Q: What does LDA give for wurtzite AlN with Sb on 4.17% of the cation sites (stress-free, one quasi-random Al46Sb2N48 cell, single domain) (remark: the same calculation in r2SCAN+rVV10 missed its lab check)?
A: The piezoelectric tensor component d33 is 4.6 pm/V, the piezoelectric tensor component d31 is -2.0 pm/V, the piezoelectric tensor component d15 is -2.4 pm/V and the thin-film piezoelectric coefficient d33,f along c, substrate-clamped is 3.38 pm/V.

Q: What does optB88-vdW//r²SCAN+rVV10 give for MoO2Cl2 adsorbed on a full inhibitor layer of 1-hexyne (bound by BuCCH → C6H9* + ½ H2; 5.6 per nm²) on clean (100) surface of TiN (1.78 nm² cell) (remark: not checked against measurements)?
A: The energy change on adsorption of the intact molecule (negative if bound) is -0.60 eV.

Q: What does transition-state theory on ωB97M-V//r²SCAN+rVV10 give for tris(acetylacetonato)iridium adsorbed on a full inhibitor layer of (dimethylamino)trimethylsilane (bound by SiMe3(NMe2) + H* → SiC3H9* + C2H7N; 0.7 per nm²) on methylated amorphous SiO2 as a model for SiOCH, with 2.8 Si–CH3 nm⁻² and 1.4 OH nm⁻² (1.45 nm² cell) (remark: not checked against measurements; crowded by its periodic images; one patch of a glass that a learned potential made; the slab may have a lower form; with estimated vibrations)?
A: The k_B T² d ln k_des/dT for molecular desorption at 250 °C is 1.05 eV, the log10[k_des,mol (s⁻¹)] at 150 °C is 6.4, the log10[k_des,mol (s⁻¹)] at 250 °C is 8.8 and the log10[k_des,mol (s⁻¹)] at 350 °C is 10.4.

Q: What does RPBE give for a Fe substitutional on Co (FeCo) in cobalt monosilicide (#198) (remark: not checked against measurements; it's magnetic in only some functionals)?
A: The defect formation energy relative to the lowest-energy Fe site at the Co-rich limit where a native defect becomes spontaneous is 0.64 eV, the defect formation energy relative to the lowest-energy Fe site at the Si-rich limit where a native defect becomes spontaneous is 0.00 eV and the E_f − E_f,min for Fe sites at mid-range chemical potentials is 0.00 eV.

Q: What does rev-vdW-DF2 give for the elementary step cyclo-CH(O)CHCHCHCH* → (Cp)* + O* over Ru(10-11) (remark: not checked against measurements)?
A: The ΔE_r (each adsorbed species calculated separately) is -1.26 eV.

Q: What does rev-vdW-DF2 give for antiparallel bilayer SnS2 with AbC AcB stacking (sites lettered from the bottom, anions in capitals) (remark: not checked against measurements)?
A: The computed energy band gap is 1.35 eV.

Task: estimate the r²SCAN+rVV10 result for a free-standing (011) slab of polar orthorhombic (Pca21) ZrO2 with 12 cation layers (polar axis c, with 3 H2O taken up on each face and 1 × (H⁺ taken off on the positive face and H⁺ added on the negative face) per 38 Å² cell) (remark: not checked against measurements).
Answer: tensile surface stress along the 5.27 Å in-plane lattice vector (compression negative) -0.47 N/m, surface stress component perpendicular to the 5.27 Å axis (positive in tension) 0.90 N/m and unsigned shear surface stress along the cell's 5.27 Å side 0.07 N/m

Task: estimate the LAK on r²SCAN geometries result for an O atom (bonded to 1 In and 2 Ga; 3.18 Å from the defect) at interstitial H (charge +1; as a hydroxyl; nearest metals Zn at 2.3 Å, Ga at 2.5 Å, In at 2.6 Å, Zn at 2.8 Å and In at 2.9 Å) in amorphous InGaZnO4 of low density (5.53 g/cm³) (remark: such values missed their lab check; a learned potential made the glass).
Answer: nuclear quadrupole coupling constant C_Q of ¹⁷O 5.28 MHz

Task: estimate the PBEsol ΔSCF on r²SCAN+rVV10 geometries result for a surface Hf atom (bonded to 3 O and 4 F, and to O of the adsorbate; 2.1 Å below the adsorbate-free surface's top heavy atom) beside intact adsorbed acetic acid on monoclinic HfO2 (-111) surface after fluorination (18.3 × 10¹⁴ F atoms/cm²) (coverage 0.76 per nm²) (remark: its lab check passed, but had no case like this; the surface is metastable, as it has a lower form; its calibration, in a metal, may not carry over; a bond of the surface opens; less sure for a transition metal in a compound).
Answer: Hf 4f7/2 XPS binding energy referred to the vacuum level of the surface before adsorption and calibrated to a single measured peak 24.29 eV

Q: What does ωB97M-V/SMD//B3LYP-D4 give for the third intermediate in the aqueous cleavage of the Si-O bond of Si(NHSiH3)(OSiH3)(OH)-OSiH3 (a cluster model of silicon oxynitride) by water (3 further explicit waters, in pure water, associative path; at this point: adduct)?
A: The Wiberg bond index (WBI) for the Si-O bond to the departing group is 0.33, the central Si atomic charge (IAO) is 1.83 e and the q_IAO(leaving O) is -0.84 e.

Task: estimate the HSE06 result for monoclinic (P21/c) ZrO2 with Ge on 6.25% of the cation sites, with the dopants filling adjacent cation planes in turn, normal to the polar phase's c axis (stress-free, Zr30Ge2O64 cell) (remark: not checked against measurements).
Answer: computed energy band gap (counting any defect levels) 5.28 eV

Task: estimate the HSE06 result for an As substitutional on N adjacent to the N vacancy (AsN–VN) in gallium mononitride (in its lowest form at each charge) (remark: not checked against measurements).
Answer: Ω_rel for q = -1 with E_F at the valence-band maximum 15.5 Å³, relaxation volume in charge state -1 with the Fermi level at the conduction band minimum 9.4 Å³, strain derivative of the defect formation energy, dE_f/dε, for biaxial tension in the (001) plane, q = -1, E_F at the VBM -205 meV/%, lowest slope of formation energy vs. tensile strain among defect orientations, uniaxial stress along [100], charge -1, Fermi level at the valence band maximum -121 meV/% and maximum strain derivative of the defect formation energy over orientations, uniaxial tension along [100], charge state -1, Fermi level at the VBM 32 meV/%